Computed values

We ran PBEsol on HSE06 geometries on the hydrogen-tungsten pair (H$_{i}$–W$_{Hf}$) in ordered Hf$_{0.5}$Zr$_{0.5}$O$_2$ (space group Pc, No. 7) (polar orthorhombic phase, Hf and Zr in alternate (001) planes, charge 0, spin 1/2, about C1 symmetry, nucleus: Zr with 7 O at 2.04 to 2.26 Å, 3.49 Å from the atom with the most spin) and found that its net unpaired spin inside the atomic Voronoi polyhedron is 0.006 electrons. When the zirconium-zirconium pair (Zr$_{Hf}$–Zr$_{Hf}$) in monoclinic HfO$_2$ (charge -1, spin 1/2, about C1 symmetry, nucleus: Hf with 7 O at 2.05 to 2.24 Å, 3.43 Å from the atom with the most spin) is calculated with DD-PBE0 on HSE06 geometries, the net unpaired spin inside the atomic Voronoi polyhedron is 0.020 electrons. When a gold substitutional on silicon (Au$_{Si}$) in zincblende SiC (3C polytype, charge +2, spin 1/2, about C3v symmetry, nucleus: C with 3 Si at 1.88 to 1.91 Å and 1 Au at 2.09 Å, 3.45 Å from the atom with the most spin, mean of 3 alike) is calculated with r2SCAN on HSE06 geometries, the net unpaired spin inside the atomic Voronoi polyhedron is 0.066 electrons. When Au on C's site in C (space group Fd-3m) (charge -2, spin 1/2, about Cs symmetry, nucleus: C with 4 C at 1.52 to 1.55 Å, 5.35 Å from the atom with the most spin, mean of 2 alike) is calculated with r2SCAN on HSE06 geometries, the net unpaired spin inside the atomic Voronoi polyhedron is 0.017 electrons. We ran DD-PBE0 on HSE06 geometries on the chromium-indium pair (Cr$_{i}$–In$_{Si}$) in c-Si (charge +1, spin 2, about Cs symmetry, nucleus: Si with 4 Si at 2.32 to 2.36 Å, 4.84 Å from the atom with the most spin, mean of 2 alike) and found that its net unpaired spin inside the atomic Voronoi polyhedron is 0.012 electrons. We ran r2SCAN on HSE06 geometries on C on Al's site next to Y on Al's site in alpha-Al2O3 (space group R-3c) (charge 0, spin 1/2, about C1 symmetry, nucleus: Al with 6 O at 1.78 to 2.18 Å, 3.16 Å from the atom with the most spin, mean of 2 alike) and found that its net unpaired spin inside the atomic Voronoi polyhedron is 0.007 electrons. When the magnesium-magnesium pair (Mg$_{Ga}$–Mg$_{Ga}$) in zincblende GaP (charge -1, spin 1/2, about C2v symmetry, nucleus: Ga with 4 P at 2.35 to 2.37 Å, 5.97 Å from the atom with the most spin, mean of 2 alike) is calculated with PBEsol on HSE06 geometries (remark: probably depends on the cell's size), the net unpaired spin inside the atomic Voronoi polyhedron is 0.009 electrons. We ran PBEsol on HSE06 geometries on P on Si's site next to P on Si's site in HfSiO4 (space group I41/amd) (charge +1, spin 1/2, about C1 symmetry, nucleus: Hf with 8 O at 2.10 to 2.37 Å, 3.52 Å from the atom with the most spin) (remark: this charge is never the stable one) and found that its net unpaired spin inside the atomic Voronoi polyhedron is 0.016 electrons.